Mn₃Pd₂F₁₀ [P2₁/c] | r2SCAN+U | maximum on-site magnetic moment: 4.23 μB | saturation magnetisation μ_0M_s: 0.00 T | ferromagnetic stabilization energy relative to the lowest competing magnetic order: -67 meV per magnetic atom